Simulation summary

When a surface O atom (bonded to H and Si, and to Mg of the adsorbate; level with the adsorbate-free surface's top heavy atom; one of 2 alike) beside intact adsorbed MgCp2 on amorphous SiO₂ with 4.1 OH groups/nm² (coverage 0.69 per nm²) is calculated with r²SCAN on r²SCAN+rVV10 geometries (remark: one small patch, and a learned potential made the glass; the surface is metastable, as it has a lower form; partly dissociated, with a bond stretched by over 18%), the Bader charge of O (ground state) is -1.53 e and the Bader charge of O (with the core hole, counting its charge) is -0.91 e.